compound; space group; case; functional; Bader charge of Mg [e]; shortest Mg-Ru distance [Å]; height of Mg above the outermost host atom [Å]
ruthenium (Ru); P63/mmc, #194; brittle cleavage along a (0001) sheet of Mg solutes occupying Ru lattice sites, 3.95 Mg atoms/nm² (1 per 4 primitive surface cells), charge-neutral supercell, cleaved between atomic layers 2.13 Å apart, Mg on the relaxed cleavage surface; r²SCAN; 1.46; 2.772; 0.61